Calculated properties

| formula | space group | system | functional | remark | result |
|---|---|---|---|---|---|
| Pt3Ge4 | C2/m, monoclinic | - | MACE-MPA-0 (machine-learned potential) | - | volume per atom 18.0 Å³/atom |
| ZrTi2SnSe8 | C2/m, monoclinic | 2D slab, 1 layer | MGGAC | - | density of electronic states g(E) within roughly 0.2 eV on either side of the Fermi level 0.067 states/eV per atom |
| Sc2Hf3Co2 | P-1, triclinic | - | HSE12 | - | calculated bandgap energy 0.00 eV |
| Hf3NiGe2 (100) | Pnma, orthorhombic | 10.6 Å film | vdW-DF3-opt2 | - | electron work function 4.45 eV |
| CrRh2Te4 (001) | C2/m, monoclinic | 5.9 Å film | HSE06 | - | electron work function 4.91 eV |
| Co8Pt3 (100) | C2/m, monoclinic | 11.7 Å film | PBEsol | - | net magnetization 1.41 μ_B/atom |
| La2AuGe | Fm-3m | (110) surface, 10.5 Å film | PET-OMat-S (machine-learned potential) | - | surface energy 0.64 J/m^2 |
| Zr2Ru12Si7 | P-6, hexagonal | neutral Si-site vacancy (3-fold site), 42-atom cell, from the pure elements | PBEsol | - | defect formation enthalpy ΔH_f 2.51 eV |
| ordered Mg0.25Zn0.75S0.25Se0.75 (11-20) | P3m1, trigonal | 9.9 Å film | HSE06 | - | electron affinity (EA) 3.29 eV |
| MgZn2Se3 (100) | I-4m2, tetragonal | 4.0 Å film | r2SCAN | - | valence band maximum below the vacuum level 6.25 eV |
| TiNi4 (110) | I4/m, tetragonal | 7.9 Å film | LDA | doubtful: it includes the strain energy of another functional's geometry | surface energy 2.85 J/m^2 |
| Hf2Nb4CN5 | P3m1 | neutral Nb vacancy (site 1 of 4), 48-atom cell | r2SCAN | - | density of electronic states g(E) within roughly 0.4 eV on either side of the Fermi level 0.274 states/eV per atom |
| roquesite (copper indium disulfide) | - | Bi at the In position, 1 in 8 | HSE06 | doubtful: it includes the strain energy of another functional's geometry | substitution energy E_sub 1.85 eV |
| Ni2SnSb (100) | Pbcm, orthorhombic | 7.9 Å film | HSE06 | - | electron work function 4.61 eV |
| manganese antimony telluride | P-1, triclinic | Cu at the Mn position (site 2 of 2), 1 in 4 | PBEsol+DMFT | not the ground state | highest long-lived on-site d-electron moment in the paramagnetic (PM) phase 4.607 μ_B; largest unscreened (instantaneous) d-shell local moment 4.654 μ_B |
| PtAu4Ag | Cmc21 | neutral Ag-on-Pt antisite, 36-atom cell | PBEsol | - | density of electronic states g(E) within roughly 0.4 eV on either side of the Fermi level 0.338 states/eV per atom |